Calculated properties

compound; case; functional; remark; principal ²⁷Al hyperfine coupling of smallest magnitude [MHz]; intermediate-magnitude principal value of the ²⁷Al hyperfine tensor [MHz]; principal ²⁷Al hyperfine coupling of largest magnitude [MHz]
sapphire (Al2O3); Ca-Hf pair (Ca_Al–Hf_Al), charge +2, spin 1, about C1 symmetry, nucleus: Al with 6 O at 1.79 to 2.20 Å, 2.2 Å from the atom with the most spin; hybrid DFT (HSE06); the isotropic part lacks core polarization; -10.7; -11.3; -11.6
wurtzite AlN; vanadium-on-Al substitution, charge -1, spin 3/2, about C1 symmetry, nucleus: Al with 4 N at 1.85 to 1.91 Å, 3.03 Å from the atom with the most spin, mean of 2 alike; hybrid DFT (HSE06); the isotropic part lacks core polarization; 4.30; 4.53; 6.35